Calculated properties

crystal & system & method & remark & isotropic ¹³⁹La hyperfine coupling a [MHz] & axial ¹³⁹La hyperfine coupling b (A∥ = a + 2b) [MHz] \\
\hline
A-lanthanum oxide & Zr$_{La}$-O$_{i}$, charge 0, spin 1/2, about Cs symmetry, nucleus: La with 7 O at 2.37 to 2.72 Å, 2.42 Å from the atom with the most spin & r²SCAN on HSE06 geometries & this charge is never the stable one; the isotropic part lacks core polarization & 73.3 & 22.3 \\